HSE06 on r²SCAN geometries predicts that an O atom (bonded to 2 In and 1 Zn; 3.25 Å from the defect) at an O vacancy with one H 6.0 Å away (charge -1; as H on metal; the missing O was bonded to 1 In and 2 Ga; the metals nearest to the vacant site are In at 2.0 Å, Zn at 2.3 Å, Ga at 2.5 Å, Ga at 3.0 Å and In at 3.1 Å) in amorphous In-Ga-Zn oxide (In:Ga:Zn = 2:3:1) (remark: such values missed their lab check; a learned potential made the glass; it may ionize in a larger cell; metals trap two of the electrons, and in HSE06 such forms are almost never as stable as charge +1) has a nuclear quadrupole coupling constant C_Q of ¹⁷O of 5.47 MHz. r2SCAN predicts that the C_O-Si_Hf associate in m-HfO2 (O sublattice position coordinated by 4 Hf atoms, mean separation 2.20 Å, total spin magnetization 1 μB (charge state -1), 0 μB (charge state -2)) (remark: one charge is never the lowest (negative U); the host also self-traps holes; such values missed their lab check) has a full width at half maximum of the emission band at 0 K for hole capture at charge -2 of 0.50 eV. HSE06 predicts that the In_Ga-Mg_Ga associate in alpha-GaN (charge 0, spin 1/2, about C1 symmetry, nucleus: Ga with 4 N at 1.91 to 1.96 Å, 1.91 Å from the atom with the most spin, the highest in isotropic coupling's size of 3 such) (remark: may not be the lowest state of this charge; the cell is far too small for this state; sensitive to the k-mesh; the isotropic part lacks core polarization) has a Fermi contact term for ⁶⁹Ga of -43.3 MHz and an anisotropic part (A∥ − a_iso)/2 of the ⁶⁹Ga hyperfine interaction of 1.23 MHz. PBEsol predicts that the polar Pca2₁ phase of ZrO2 with 6.25 cat.% Ho and compensating vacancies on 1.56% of O sites (unstressed, a single quasi-random Zr30Ho2O63 supercell, uniform P reversal in which polar and spacer layers trade places) (remark: the same calculation in r2SCAN+rVV10 missed its lab check; real films switch at far lower fields) has an intrinsic coercive field from the maximum slope of the switching path, forward of 7.7 MV/cm and an intrinsic E_c from the steepest slope of the path (backward) of 5.6 MV/cm. ωB97M-V/SMD//B3LYP-D4 predicts that the second intermediate in the aqueous cleavage of the Zr-O bond of Zr(OH)3-OZr(OH)3 (a cluster model of ZrO2) by H2O2 (keeping its O-O bond) (3 further explicit waters, etchant at 1 mol/L, a path on which the metal first binds the new group; at this point: with the bond whole and a new group other than water on the metal) has a Wiberg bond index of the Zr–O bond to the leaving group of 0.46. LDA predicts that a bilayer of PtSSe (Se-Pt-S from the bottom) on HfS2 sliding from AbC AcB to AbC BaC stacking (sites lettered from the bottom, anions in capitals, strained to a common lattice) (remark: not checked against measurements) has a lattice constant a of 3.580 Å, a shift in the vacuum electrostatic potential step, Δ(V_above − V_below) of -137.2 mV, a half the magnitude of the change in 2D out-of-plane polarization on switching of 0.607 pC/m, a sliding barrier out of AbC AcB stacking of 28.28 meV per unit cell, a sliding energy barrier per unit area, starting from AbC AcB stacking of 2.547 meV Å⁻² and a sliding barrier out of AbC BaC stacking of 3.29 meV per unit cell. RPBE at r²SCAN's lattice gives the F_C-Ti_Si associate in 4H-SiC (0 charge state in 4H, slightly distorted from Cs to C1 symmetry) a length of the defect's F-Si bond of 1.641 Å. r2SCAN gives polar Pca2₁ HfO2 with anion-site N at 3.12% and charge-compensating O vacancies at 1.56% of the O sites (film normal (001), -2% biaxial strain, Hf32O61N2 supercell, collective polarization reversal through Pbcm (No. 57), oxygen crossing the cation planes) (remark: not checked against measurements) a barrier height for polarization switching of 166.8 meV per formula unit, a total energy change on polarization reversal with the dopant configuration frozen of 22.9 meV per formula unit and a ferroelectric polarization P_s along c, half of the total reversal 2P_s of 67.3 μC/cm2. r2SCAN predicts that an O atom (bonded to 1 In and 2 Ga; to 1 In and 3 Ga without the defect; 3.20 Å from the defect) at an O vacancy (charge +2; the missing O was bonded to 2 In and 1 Ga; nearest metals In at 2.1 Å, Ga at 2.2 Å, In at 2.5 Å, In at 2.9 Å and In at 3.1 Å) in non-crystalline In-Ga oxide of metal composition In:Ga = 1:2 (remark: not checked against measurements; a learned potential made the glass; includes a lasting rearrangement of the glass; without the cell's charged background, about 0.2 eV higher per unit of positive charge; with the core hole its sign may differ) has an initial-state O 1s core-level binding energy shift relative to the O average in the defect-free film of -0.03 eV and a defect-induced initial-state shift in the O 1s binding energy of the same atom of -0.14 eV. r2SCAN gives WC [No. 187] (WC-type crystal, [-12-10] shear loading on (10-11), cell otherwise free to relax) a shear component of the Cauchy stress at an imposed shear strain of 19.7% of 37.9 GPa, a shear component of the Cauchy stress at an imposed shear strain of 21% of 37.7 GPa, a shear component of the Cauchy stress at an imposed shear strain of 22.8% of 36.3 GPa and a shear component of the Cauchy stress at an imposed shear strain of 24.5% of 34.2 GPa. HSE06 (relaxed in HSE06) predicts that interstitial O2 in an amorphous In–Ga–Zn oxide with atomic ratio In:Ga:Zn = 5:1:6 (located by a void, where at net charge 0 it sits as triplet molecular O2, one O free of metal bonds and the other forming a 2.32 Å Zn–O bond, electron chemical potential at the CBM, gaseous O2 as reference state) (remark: a learned potential made the glass; not checked against measurements, and a related check on crystals missed; without dispersion; one site in one model) has a defect formation energy, q = -1 of 0.53 eV. PBEsol on HSE06 geometries gives a Si dangling bond (backed by two Ge and one O) with added CH3 (charge 0; 1.1 Å into the amorphous SiO2 from the Si0.75Ge0.25/SiO2 interface at the channel's lower face; nearest its centre are C at 0.1 Å, H at 1.1 Å and H at 1.2 Å) in a stack of HfO2/SiO2/Si0.75Ge0.25(001) (channel strained to Si) (remark: atoms' shifts narrowly missed their lab check; one small model of the interface; the alloy is an ordered stand-in) a defect-induced initial-state O 1s core-level shift for one atom 4.2 Å from the defect center of 0.02 eV, a defect-induced initial-state Si 2p core-level shift for one atom 4.2 Å from the defect center of -0.06 eV, a defect-induced initial-state O 1s core-level shift for one atom 4.3 Å from the defect center of 0.03 eV, a defect-induced initial-state O 1s core-level shift for one atom 4.4 Å from the defect center of 0.01 eV, an initial-state ΔBE(Si 2p) due to the defect (avg. of 2 atoms, 4.4 Å from defect center) of 0.01 eV and a defect-induced initial-state Hf 4f core-level shift for one atom 4.4 Å from the defect center of 0.03 eV.